| Formula | Space group | Functional | Remark | Formation energy [eV per atom] |
|---|---|---|---|---|
| La-Pt-Cu compound LaPtCu2 | R3m, #160 | PET-OMat-S (machine-learned potential) | - | -0.50 |
| sodium cadmium aluminum sulfide (NaCd2AlS4) | I-42m, #121 | r2SCAN+rVV10+SOC | - | -1.15 |
| Al2As2InN | Cm, #8 | LDA | - | -0.50 |
| BaGa2Sn3 | P6/mmm | SevenNet-0 (machine-learned potential) | - | -0.32 |
| As4BIn4Sb | R3m, #160 | HSE06 | - | -0.01 |
| S4Si3SnTe4 | P1, #1 | rVV10 | - | -0.31 |
| Bi4Hg2SiSn | I-4, #82 | MS0 | doubtful: it includes the strain energy of another functional's geometry | 0.17 |
| CsRbMg2P2 | P4mm | PBEsol | - | -0.65 |